Within vdW-DF-cx, Hf3ZrC2N2 in Pm (+1% uniaxial strain along [001], other dimensions held) is found to have an electronic density of states near the Fermi level (within about 0.2 eV) of 0.250 states/eV per atom.